Computed values

Task: estimate the r2SCAN molecular dynamics result for one impact of a neutral 50 eV Ar atom on Br/Si(100)-(2×1) (two Br per dimer, one on each atom) (55° off-normal incidence, trajectory 1.80 Å from Br sitting 2.1 Å above the top and 1.84 Å from Br sitting 2.1 Å above the top, 0 K substrate, depths referenced to the uppermost host atom, positive downward, negative above it) (remark: one trajectory, not a mean).
Answer: PE gain (t = 304.5 fs) 16.51 eV, PE gain (t = 345.1 fs) 15.06 eV and PE gain (t = 680.4 fs) 9.83 eV